Calculated properties

Task: estimate the ωB97M-V//ωB97X-D3(BJ) result for the gas-phase dissociative electron attachment e⁻ + Zn(SMe)2 → Zn(SMe) + SMe⁻ (remark: not checked against measurements).
Answer: thermochemical threshold energy at 0 K 1.49 eV

Q: What does r²SCAN-D4//ωB97X-D3(BJ) give for the reaction Se(SiH₃)Cl(g) + e⁻ → Se(SiH₃)⁺(g) + Cl⁻(g) + e⁻ (remark: not checked against measurements)?
A: The thermochemical threshold energy at 0 K is 8.09 eV.

Q: What does ωB97M-V//ωB97X-D3(BJ) give for the gas-phase dissociative electron attachment e⁻ + Nb(NtBu)Br → NbBr + NtBu⁻ (remark: not checked against measurements)?
A: The thermochemical threshold energy at 0 K is 5.03 eV.

Task: estimate the CCSD(T)//ωB97X-D3(BJ) result for the gas-phase ion-pair formation e⁻ + Al(iPr)Cl2 → Al(iPr)Cl⁺ + Cl⁻ + e⁻ (remark: not checked against measurements).
Answer: thermochemical threshold energy at 0 K 8.34 eV

Task: estimate the r²SCAN-D4//ωB97X-D3(BJ) result for the F-loss channel forming RuHF₂⁻ in DEA to gaseous RuHF₃ (remark: not checked against measurements; a ground state's spin is unsure).
Answer: thermochemical threshold energy at 0 K 1.48 eV

Q: What does r²SCAN-D4//ωB97X-D3(BJ) give for the gas-phase dissociative ionization e⁻ + B(CH2tBu)Cl2 → B(CH2tBu)Cl + Cl⁺ + 2 e⁻ (remark: not checked against measurements)?
A: The thermochemical threshold energy at 0 K is 18.02 eV.

Task: estimate the ωB97M-V//ωB97X-D3(BJ) result for the gas-phase dissociative electron attachment e⁻ + Sb(vinyl)Cl2 → Sb(vinyl)Cl + Cl⁻ (remark: not checked against measurements).
Answer: thermochemical threshold energy at 0 K -0.24 eV

Q: What does PBE0-D3(BJ)//ωB97X-D3(BJ) give for the gas-phase ion-pair formation e⁻ + CH2=NH → CH2⁺ + NH⁻ + e⁻ (parent molecule: methanimine) (remark: not checked against measurements)?
A: The thermochemical threshold energy at 0 K is 16.78 eV.

Task: estimate the CCSD(T)//ωB97X-D3(BJ) result for the electron-induced loss of a singly charged chlorine cation from gas-phase GaCl₃(C₂H₄) leaving neutral GaCl₂(C₂H₄) and 2 free electrons (remark: not checked against measurements).
Answer: thermochemical threshold energy at 0 K 17.05 eV

Q: What does PBE0-D3(BJ)//ωB97X-D3(BJ) give for the ionizing electron–BF(NH₃) collision producing BF + NH₃⁺ + 2e in the gas phase (remark: not checked against measurements)?
A: The thermochemical threshold energy at 0 K is 10.09 eV.

Task: estimate the r²SCAN-D4//ωB97X-D3(BJ) result for the gas-phase ion-pair formation e⁻ + Rh(dmae)2 → Rh(dmae)⁻ + dmae⁺ (rearranged) + e⁻ (dmae: 2-dimethylaminoethoxo) (remark: not checked against measurements; a ground state's spin is unsure).
Answer: thermochemical threshold energy at 0 K 9.44 eV

Task: estimate the B2GP-PLYP-D3(BJ)//ωB97X-D3(BJ) result for the reaction Co(CO)₃(g) + e⁻ → Co(CO)₂⁺(g) + CO(g) + 2e⁻ (remark: not checked against measurements; spin-contaminated).
Answer: thermochemical threshold energy at 0 K 8.06 eV

Task: estimate the B2GP-PLYP-D3(BJ)//ωB97X-D3(BJ) result for the gas-phase ion-pair formation e⁻ + iPrNH2 → CH3CHNH2⁺ + CH3⁻ + e⁻ (parent molecule: isopropylamine) (remark: not checked against measurements).
Answer: thermochemical threshold energy at 0 K 9.08 eV

Task: estimate the ωB97M-V//ωB97X-D3(BJ) result for the gas-phase DEA reaction CHBr₃ + e⁻ → CBr₃ + H⁻ (remark: not checked against measurements).
Answer: thermochemical threshold energy at 0 K 3.22 eV

Task: estimate the CCSD(T)//ωB97X-D3(BJ) result for the gas-phase dissociative ionization e⁻ + IrHF2 → IrF2⁺ + H + 2 e⁻ (remark: not checked against measurements).
Answer: thermochemical threshold energy at 0 K 13.35 eV

Task: estimate the CCSD(T)//ωB97X-D3(BJ) result for the La(SiH₃)₂⁺ (isomerized) + SiH₃ + 2e⁻ channel in electron-impact ionization of gas-phase La(SiH₃)₃ (remark: not checked against measurements).
Answer: thermochemical threshold energy at 0 K 7.56 eV

Task: estimate the ωB97M-V//ωB97X-D3(BJ) result for the reaction HN₃(g) + e⁻ → NNN⁺(g) + H⁻(g) + e⁻ (parent molecule: hydrazoic acid) (remark: not checked against measurements).
Answer: thermochemical threshold energy at 0 K 13.92 eV

Task: estimate the B2GP-PLYP-D3(BJ)//ωB97X-D3(BJ) result for the gas-phase dissociative electron attachment e⁻ + Nb(NtBu)H3 → Nb(NtBu)H2 + H⁻ (remark: not checked against measurements).
Answer: thermochemical threshold energy at 0 K 2.52 eV

Task: estimate the CCSD(T)//ωB97X-D3(BJ) result for dissociative electron ionisation of an isolated AlFBr molecule into AlF⁺, atomic bromine and 2 outgoing electrons (remark: not checked against measurements).
Answer: thermochemical threshold energy at 0 K 11.82 eV

Task: estimate the ωB97M-V//ωB97X-D3(BJ) result for the gas-phase ion-pair formation e⁻ + SiCpF2 → SiF2⁻ + Cp⁺ + e⁻ (remark: not checked against measurements).
Answer: thermochemical threshold energy at 0 K 8.93 eV

Task: estimate the ωB97M-V//ωB97X-D3(BJ) result for the Br-loss channel forming RuBr(CO)₂⁻ in DEA to gaseous RuBr₂(CO)₂ (remark: not checked against measurements).
Answer: thermochemical threshold energy at 0 K -0.24 eV

Q: What does ωB97M-V//ωB97X-D3(BJ) give for the gas-phase ion-pair formation e⁻ + ZnCp2 → ZnCp⁺ + Cp⁻ + e⁻ (remark: not checked against measurements)?
A: The thermochemical threshold energy at 0 K is 8.18 eV.

Q: What does r²SCAN-D4//ωB97X-D3(BJ) give for the gas-phase DEA reaction PdOBr + e⁻ → PdO + Br⁻ (remark: not checked against measurements)?
A: The thermochemical threshold energy at 0 K is -0.28 eV.

Task: estimate the B2GP-PLYP-D3(BJ)//ωB97X-D3(BJ) result for the gas-phase ion-pair formation e⁻ + Te(iPr)Cl → Te(iPr)⁺ + Cl⁻ + e⁻ (remark: not checked against measurements).
Answer: thermochemical threshold energy at 0 K 7.15 eV

Task: estimate the r²SCAN-D4//ωB97X-D3(BJ) result for the gas-phase ion-pair formation e⁻ + ZrF2(NMe2)2 → ZrF2(NMe2)⁺ + NMe2⁻ + e⁻ (remark: not checked against measurements).
Answer: thermochemical threshold energy at 0 K 9.79 eV

Task: estimate the CCSD(T)//ωB97X-D3(BJ) result for the electron-induced loss of a singly charged chlorine cation from gas-phase Ga(GeH₃)Cl₂ leaving neutral Ga(GeH₃)Cl and 2 free electrons (remark: not checked against measurements).
Answer: thermochemical threshold energy at 0 K 17.17 eV

Q: What does r²SCAN-D4//ωB97X-D3(BJ) give for the reaction Ti(NH₂)₄(g) + e⁻ → Ti(NH₂)₃⁺(g) + NH₂(g) + 2e⁻ (remark: not checked against measurements)?
A: The thermochemical threshold energy at 0 K is 9.84 eV.

Q: What does CCSD(T)//ωB97X-D3(BJ) give for the process MoH₂F₃(g) + e⁻ → MoH₂F₂⁺(g, rearranged) + F(g) + 2e⁻ (remark: not checked against measurements)?
A: The thermochemical threshold energy at 0 K is 13.33 eV.

Task: estimate the ωB97M-V//ωB97X-D3(BJ) result for the reaction S(O)H₂(g) + e⁻ → H₂S⁺(g) + O⁻(g) + e⁻ (remark: not checked against measurements).
Answer: thermochemical threshold energy at 0 K 11.65 eV

Q: What does r²SCAN-D4//ωB97X-D3(BJ) give for the gas-phase dissociative ionization e⁻ + 1,3-C4F6 → CF2CFCFCF + F⁺ + 2 e⁻ (parent molecule: hexafluoro-1,3-butadiene)?
A: The thermochemical threshold energy at 0 K is 22.89 eV.

Task: estimate the CCSD(T)//ωB97X-D3(BJ) result for the ionizing electron–PH(CF₃) collision producing PH + CF₃⁺ + 2e in the gas phase (remark: not checked against measurements).
Answer: thermochemical threshold energy at 0 K 11.85 eV

Q: What does PBE0-D3(BJ)//ωB97X-D3(BJ) give for the electron-impact fragmentation of PtO(OH)₂ gas into the positive ion PtO(OH)⁺ and the negative ion OH⁻ (remark: not checked against measurements)?
A: The thermochemical threshold energy at 0 K is 10.52 eV.